{"compound": "V11Fe", "space_group": "C2/m", "system": "neutral V vacancy (site 1 of 5), 24-atom cell, Fe-rich", "method": "optB88-vdW", "remark": "doubtful: it includes the strain energy of another functional's geometry", "formation energy [eV]": 2.12}
{"compound": "AlZr2Si2", "space_group": "C2/c, monoclinic", "system": "(010) surface plane, 10.4-Å-thick slab", "method": "rMS-RPBEl", "density of states within about 0.2 eV of the Fermi energy [states/eV per atom]": 0.435}
{"compound": "UBi2O6", "space_group": "P-3m1", "method": "r²SCAN", "theoretical band gap [eV]": 1.89}
{"compound": "Mn3GeC", "space_group": "R-3m, rhombohedral", "system": "Pb atom occupying a Ge lattice site, 1/7 substitution", "method": "r²SCAN", "density of states within about 0.4 eV of the Fermi energy [states/eV per atom]": 0.498, "electron spin polarization in an energy window around EF [%]": -44.09, "cell spin magnetic moment [Bohr magnetons]": 74.36, "largest local spin magnetic moment μ_spin [Bohr magnetons]": 3.365}
{"compound": "NiRb2Cl5", "space_group": "I4mm, tetragonal", "system": "(100) surface plane, 7.0-Å-thick slab", "method": "HSE06", "theoretical band gap [eV]": 1.95}
{"compound": "Eu2CN2Cl2", "space_group": "C2/m", "system": "(100) surface, 9.4 Å film", "method": "r²SCAN", "net spin moment [Bohr magnetons per atom]": 2.00}
{"compound": "SrAuP", "space_group": "P-6m2", "method": "PET-OMat-S (machine-learned potential)", "V/N [A^3/atom]": 23.8}
{"compound": "ZnRuBaP", "space_group": "P4/nmm, tetragonal", "method": "r²SCAN+SOC", "density of states within about 0.2 eV of the Fermi energy [states/eV per atom]": 0.423}